At the DFT-LDA level, monoclinic PAs3Te6 (P21/m, monoclinic) (remark: doubtful: it includes the strain energy of another functional's geometry) shows an enthalpy of formation of 0.10 eV/atom. According to M11, monoclinic MnS6F2 (C2/m, monoclinic) ((010) in-plane biaxial strain of -3.6%, no out-of-plane cell relaxation) has a magnetic moment per atom of 0.56 Bohr magnetons per atom. According to GGA-PBEsol, Sc2ZrO (P63/mmc) has an electronic density of states near the Fermi level (within about 0.2 eV) of 0.774 states/eV per atom. At the r2SCAN+D3(BJ) level, monoclinic C4H4N6S2 (C2/c, monoclinic) (at p = 8 GPa) (remark: without LO-TO splitting) shows an ω_max(Γ) of 3273 1/cm.